Simulation summary

Task: estimate the r2SCAN+U result for Rb2V3MoF12 (R-3m).
Answer: nearest neighbours (V–F) 2.00 Å, nearest neighbours (Mo–F) 2.06 Å and nearest neighbours (Rb–F) 3.16 Å

Q: What does r2SCAN+rVV10 give for orthorhombic C6H4Cl2N2NiS (Pmma, #51)?
A: The nearest neighbours (C–H) is 1.08 Å, the nearest neighbours (C–N) is 1.35 Å, the nearest neighbours (N–S) is 1.62 Å, the nearest neighbours (Ni–N) is 2.08 Å and the nearest neighbours (Ni–Cl) is 2.41 Å.

Q: What does r2SCAN+rVV10 give for Cs2PdICl6 (I4/mmm)?
A: The nearest neighbours (Pd–Cl) is 2.34 Å, the nearest neighbours (I–Cl) is 2.61 Å and the nearest neighbours (Cs–Cl) is 3.78 Å.

Task: estimate the DFT (r2SCAN) result for cubic CaZn2 (Fd-3m, #227).
Answer: nearest neighbours (Zn–Zn) 2.75 Å and nearest neighbours (Ca–Zn) 3.22 Å

Task: estimate the r2SCAN+rVV10 result for rhombohedral Ba2AgP (R-3m, #166).
Answer: nearest neighbours (Ba–P) 3.18 Å and nearest neighbours (Ba–Ag) 3.54 Å

Task: estimate the DFT (r2SCAN) result for CaPt2Al3 (P6/mmm).
Answer: nearest neighbours (Pt–Al) 2.58 Å and nearest neighbours (Ca–Pt) 3.01 Å

Task: estimate the DFT (r2SCAN) result for monoclinic Mg8Pt2Sn (C2/m, #12).
Answer: nearest neighbours (Mg–Pt) 2.64 Å and nearest neighbours (Mg–Sn) 2.94 Å

Q: What does DFT (r2SCAN) give for W3Cr3B4 (Amm2)?
A: The nearest neighbours (B–B) is 1.82 Å, the nearest neighbours (Cr–B) is 2.25 Å and the nearest neighbours (W–B) is 2.31 Å.

Task: estimate the DFT (r2SCAN) result for Dy3AlC (Pm-3m).
Answer: nearest neighbours (Dy–C) 2.44 Å and nearest neighbours (Dy–Al) 3.44 Å

Q: What does DFT (r2SCAN) give for tetragonal Cr3RuRh4 (I4/mmm, #139)?
A: The nearest neighbours (Cr–Rh) is 2.67 Å and the nearest neighbours (Ru–Rh) is 2.67 Å.

Task: estimate the r2SCAN+rVV10 result for orthorhombic Ca3InSb3 (Pnma, #62).
Answer: nearest neighbours (In–Sb) 2.85 Å and nearest neighbours (Ca–Sb) 3.12 Å

Q: What does r2SCAN+rVV10 give for monoclinic SeBrCl3 (Cc, #9)?
A: The nearest neighbours (Se–Cl) is 2.20 Å and the nearest neighbours (Se–Br) is 2.35 Å.

Task: estimate the DFT (r2SCAN) result for monoclinic NaCrP2S7 (C2, #5).
Answer: nearest neighbours (P–S) 2.02 Å, nearest neighbours (Cr–S) 2.41 Å and nearest neighbours (Na–S) 3.08 Å

Task: estimate the r2SCAN+U result for trigonal Ba3CeNi2O8 (P-3m1, #164).
Answer: nearest neighbours (Ni–O) 1.74 Å, nearest neighbours (Ce–O) 2.22 Å and nearest neighbours (Ba–O) 2.42 Å

Q: What does DFT (r2SCAN) give for Fe2Co2NiIrGa2 (P-4m2)?
A: The nearest neighbours (Co–Ga) is 2.49 Å, the nearest neighbours (Ni–Ga) is 2.49 Å, the nearest neighbours (Fe–Co) is 2.50 Å and the nearest neighbours (Fe–Ir) is 2.54 Å.

Q: What does r2SCAN+rVV10 give for triclinic C6H16N2O7P2Zn (P-1, #2)?
A: The nearest neighbours (H–O) is 0.97 Å, the nearest neighbours (N–H) is 1.06 Å, the nearest neighbours (H–C) is 1.09 Å, the nearest neighbours (P–O) is 1.51 Å and the nearest neighbours (Zn–O) is 1.92 Å.

Task: estimate the DFT (r2SCAN) result for CaGaSi (P63/mmc).
Answer: nearest neighbours (Ga–Si) 2.37 Å, nearest neighbours (Ca–Ga) 3.10 Å and nearest neighbours (Ca–Si) 3.14 Å

Task: estimate the r2SCAN+U result for TlHg2UI6 (R-3).
Answer: nearest neighbours (U–I) 2.93 Å and nearest neighbours (Tl–Hg) 3.43 Å

Task: estimate the DFT (r2SCAN) result for tetragonal Cu2AuZn (I-4m2, #119).
Answer: nearest neighbours (Cu–Au) 2.67 Å and nearest neighbours (Cu–Zn) 2.67 Å

Q: What does DFT (r2SCAN) give for Mn2Fe7 (P-3m1)?
A: The nearest neighbours (Fe–Fe) is 2.45 Å and the nearest neighbours (Mn–Fe) is 2.53 Å.

Q: What does DFT (r2SCAN) give for Ca2Pd3Pt (R-3m)?
A: The nearest neighbours (Pd–Pd) is 2.71 Å, the nearest neighbours (Pd–Pt) is 2.71 Å and the nearest neighbours (Ca–Pd) is 3.17 Å.

Q: What does DFT (r2SCAN) give for orthorhombic Y5In2O2 (Imma, #74)?
A: The nearest neighbours (Y–O) is 2.20 Å and the nearest neighbours (Y–In) is 3.12 Å.

Q: What does r2SCAN+rVV10 give for trigonal CdBrCl (P3m1, #156)?
A: The nearest neighbours (Cd–Cl) is 2.66 Å and the nearest neighbours (Cd–Br) is 2.76 Å.

Q: What does DFT (r2SCAN) give for Rb3CdH5 (I4/mcm)?
A: The nearest neighbours (Cd–H) is 1.83 Å and the nearest neighbours (Rb–H) is 2.89 Å.